Simulation summary

FeCu2Ga (P4/mmm) was studied in PBEsol+DMFT, where its long-time d-shell moment in the paramagnet (maximum over sites) equals 1.487 μ_B, its instantaneous d-shell moment (maximum over sites) equals 2.122 μ_B and its quasi-particle mass in units of the bare band mass equals 4.155.
Within PBEsol+DMFT, orthorhombic PtCo5Al6 (Cmmm) (under 2 GPa) is found to have a long-time d-shell moment in the paramagnet (maximum over sites) of 0.307 μ_B, an instantaneous d-shell moment (maximum over sites) of 1.347 μ_B and a quasi-particle mass in units of the bare band mass of 1.582.
anti-CdI2-type dititanium monoxide (+2.25% shear, axes [0001] and [1-100]) was studied in PBEsol+DMFT, where its long-time d-shell moment in the paramagnet (maximum over sites) equals 0.063 μ_B, its instantaneous d-shell moment (maximum over sites) equals 1.575 μ_B and its quasi-particle mass in units of the bare band mass equals 1.224.
tetragonal MgTaNi2 (P4/mmm) was studied in PBEsol+DMFT, where its long-time d-shell moment in the paramagnet (maximum over sites) equals 0.067 μ_B, its instantaneous d-shell moment (maximum over sites) equals 1.014 μ_B and its quasi-particle mass in units of the bare band mass equals 1.161.
tetragonal Fe2Pt2PdNi (P4mm) was studied in PBEsol+DMFT, where its long-time d-shell moment in the paramagnet (maximum over sites) equals 2.671 μ_B and its instantaneous d-shell moment (maximum over sites) equals 2.865 μ_B.
FeTe (Fm-3m) (on the lattice of GaTe) was studied in PBEsol+DMFT, where its long-time d-shell moment in the paramagnet (maximum over sites) equals 2.997 μ_B and its instantaneous d-shell moment (maximum over sites) equals 3.074 μ_B.
Within PBEsol+DMFT, Mn4FeIr3 (I4/mmm) is found to have a long-time d-shell moment in the paramagnet (maximum over sites) of 3.242 μ_B and an instantaneous d-shell moment (maximum over sites) of 3.479 μ_B.
Within PBEsol+DMFT, trigonal Ni2In3 (P-3m1) is found to have a long-time d-shell moment in the paramagnet (maximum over sites) of 0.037 μ_B, an instantaneous d-shell moment (maximum over sites) of 0.953 μ_B and a quasi-particle mass in units of the bare band mass of 1.214.
Fe5Pt4Pd (Pmmm) was studied in PBEsol+DMFT, where its long-time d-shell moment in the paramagnet (maximum over sites) equals 2.651 μ_B and its instantaneous d-shell moment (maximum over sites) equals 2.852 μ_B.
Within PBEsol+DMFT, orthorhombic AgFe2SbTe4 (Aem2) (ε_biax = +2.4% in the (001) plane, all other strains zero) is found to have a long-time d-shell moment in the paramagnet (maximum over sites) of 2.689 μ_B and an instantaneous d-shell moment (maximum over sites) of 2.828 μ_B.
Within PBEsol+DMFT, monoclinic CrRu2Ir6 (C2/m) (+0.8% (001) biaxial strain) is found to have a long-time d-shell moment in the paramagnet (maximum over sites) of 0.414 μ_B, an instantaneous d-shell moment (maximum over sites) of 2.098 μ_B and a quasi-particle mass in units of the bare band mass of 1.128.
rhombohedral Ca2Rh3Pt (R-3m) (under 7.5 GPa) was studied in PBEsol+DMFT, where its long-time d-shell moment in the paramagnet (maximum over sites) equals 0.112 μ_B, its instantaneous d-shell moment (maximum over sites) equals 1.157 μ_B and its quasi-particle mass in units of the bare band mass equals 1.194.